* Ge6SSe4Te (P3m1): PET-OMat-S (machine-learned potential) compression modulus 34 GPa
* scandium gallium oxide Sc6Ga2O (Fm-3m): MACE-MPA-0 (machine-learned potential) longitudinal wave speed c_L in a polycrystal 5.803 km/s, transverse sound velocity v_t of the polycrystalline aggregate 3.365 km/s, elastic Debye temperature θ_D 418.4 K
* potassium hexafluoroantimonate (KSbF6) (R-3): r2SCAN meta-GGA (remark: doubtful: two programs disagree under PBEsol) static dielectric constant 5.6
* Fr2K2Br3Cl (Pm): r2SCAN meta-GGA m_e* 0.38 m0
* Tl2H2I3Br (Fmm2), +1% biaxial strain in the (001) plane, other dimensions held: HISS calculated band gap 3.05 eV
* LuAs2O4Cl (P4/mmm): HSE06 hybrid DFT calculated band gap 1.37 eV
* La-Ni-Ag-Ga compound LaNiAgGa (R3m), on the lattice of LaNiCuGa: rev-vdW-DF2 density of electronic states g(E) within roughly 0.2 eV on either side of the Fermi level 0.703 states/eV per atom, average v_F 3.806 10⁵ m/s
* strontium diazenide (SrN2) (C2/c): r2SCAN meta-GGA mean bond length between the Sr site and its 10 nearest neighbours 2.733 angstrom
* V-Pd compound V4Pd (Fmmm): RPA@r²SCAN (remark: doubtful: it includes the strain energy of another functional's geometry) formation energy -0.09 eV atom⁻¹
* In3Se2S2 (C2/m), -4.5% biaxial strain in the (001) plane, other dimensions held: DFT-LDA calculated band gap 0.00 eV
* scandium indium nitride Sc5InN6 (Pmmm): r2SCAN meta-GGA directional harmonic mean hole mass ⟨1/m_h*⟩⁻¹ 0.419 m0, isotropic shear modulus μ (Hill approximation) 148.8 GPa, polycrystalline Young's modulus (Hill) 360.2 GPa, Poisson's ratio from the Hill-averaged bulk and shear moduli 0.210, longitudinal wave speed c_L in a polycrystal 8.988 km/s
* scandium indium nitride Sc2InN3 (I4/mmm): DFT-LDA calculated band gap 0.36 eV